Ge13Sn3 (R3m) by r²SCAN => D(E) averaged from about 0.4 eV below to about 0.4 eV above E_F 0.045 states/eV per atom
NiPt5GeSi2 (I-4m2) by AM05 (remark: doubtful: it includes the strain energy of another functional's geometry) => ΔE_f -0.59 eV/atom
ZrCo5 (F-43m) by GGA-PBEsol => D(E) averaged from about 0.2 eV below to about 0.2 eV above E_F 1.302 states/eV per atom, spin polarization around the Fermi energy -71.78 %, polycrystalline shear modulus in the Voigt-Reuss-Hill approximation 80.51 GPa, VRH Young's modulus 213.9 GPa, elastic stiffness coefficient c11 301.2 GPa, elastic stiffness coefficient c12 160.6 GPa
ZnHgS2 (P63mc) by LDA => elastic stiffness coefficient c13 53.91 GPa, elastic stiffness coefficient c33 133.8 GPa, elastic stiffness coefficient c44 21.90 GPa, ν (Hill average) 0.353, v_L (polycrystal) 4.052 km s⁻¹, transverse sound velocity v_t of the polycrystalline aggregate 1.929 km s⁻¹
Hg2Cd3Se3TeS (Cm) by PET-OMat-S (machine-learned potential) (remark: without LO-TO splitting) => top zone-centre optical mode 247 cm^-1
Cd2Pb4Se3Te3 (Cm), pressure: 1.5 GPa by HSE06 => first-shell Cd bond distance (max.) 3.124 Å, volumetric strain -2.843 %
Sc4AgLi3Se8 (P-3m1) by PET-OMAD-S (machine-learned potential) (remark: without LO-TO splitting) => top zone-centre optical mode 352 cm^-1
NiPtCoCu3 (P4mm) by SevenNet-l3i5 (machine-learned potential) => bulk elastic modulus 160 GPa